Crystal	Space group	Method	Result
rhombohedral Cd₃MnTe₄	R3m, #160	SevenNet-l3i5 (machine-learned potential)	volume 35 Å³/atom
rhombohedral MgO₆Sn₂Zn	R3, #146	revTPSS	mean electron effective mass 0.24 m_e
monoclinic Ag₂Cu₄In₂Ni	C2/m, #12	PET-OMat-S (machine-learned potential)	volume 15 Å³/atom
tetragonal CuNb₃Ru₄	I4/mmm, #139	PET-OMat-S (machine-learned potential)	lowest optical phonon at the zone centre (negative if imaginary) 75.25 cm⁻¹